DFT results

Q: What does PBE give for tetragonal HfWO<sub>5</sub> [I4mm] (pressurized to 3 GPa)?
A: The calculated band gap is 1.60 eV.

Experimentally, HfSiO4 (amorphous) has a band gap of 6.0 eV.
Q: What does SCAN give for orthorhombic HfSiO<sub>4</sub> [Cmmm]?
A: The calculated band gap is 2.42 eV.

Task: estimate the r²SCAN+rVV10 result for SnNbS2Se2 [P3m1].
Answer: calculated band gap 0.00 eV

Q: What does LDA give for orthorhombic Cs<sub>2</sub>Te<sub>3</sub> [Cmc2<sub>1</sub>]?
A: The calculated band gap is 0.51 eV.